First-principles data

* CdCN2 in R-3m: r²SCAN+rVV10 computed energy band gap 2.7 eV
* CsPSSe2 in Immm, under uniaxial strain of +1.6% in the [100] direction, other dimensions fixed: HSE06 hybrid DFT computed energy band gap 2.5 eV
* Ba3SrGe2S8 in Pm: B3LYP computed energy band gap 3.9 eV
* L12 CoPt3, +2.4% shear deformation between [110] and [001]: HSE06 hybrid DFT computed energy band gap 0.0 eV
* GaSnSe3 in P-31m, (0001) in-plane biaxial strain of -0.75%: HSE06+D3(BJ) computed energy band gap 0.6 eV
* Hf2MoNi in P4/mmm, on the lattice of Hf2MoPd: HSE06 hybrid DFT computed energy band gap 0.0 eV
* Cs3Rb2CuSb2 in R-3m: GW (G0W0 from PBEsol) computed energy band gap 1.7 eV
* alpha-AuTi3 in Pm-3m: HSE06 hybrid DFT computed energy band gap 0.0 eV [measured: AuTi3 (A15, Pm-3n): band gap = 0 eV (a metal, no gap)]
* Ta2Ti3CN4 in P3m1: PBEsol+DMFT computed energy band gap 0.0 eV
* Y2PdAg in P4/mmm, (110) in-plane biaxial strain of +2%: HSE06 hybrid DFT computed energy band gap 0.0 eV
* AgNbSe3 in Cmcm: HSEsol computed energy band gap 0.0 eV
* Na5H3F2 in C2/m: r2SCAN meta-GGA computed energy band gap 4.7 eV
* Ag2CuGaF6 in C2/m: HSE06 hybrid DFT computed energy band gap 2.8 eV
* CaAu5Zn in I-4m2, with the lattice vectors of SrAu5Zn: HSE06 hybrid DFT computed energy band gap 0.0 eV
* gamma-Si3N4 in Fd-3m, uniaxial [111] strain of +3%: HSE06 hybrid DFT computed energy band gap 4.5 eV [measured: unstrained Si3N4 (c (cubic), Fd-3m): band gap = 4.8 eV]
* MgZn7S6Se2 in P3m1: DFT-LDA computed energy band gap 1.4 eV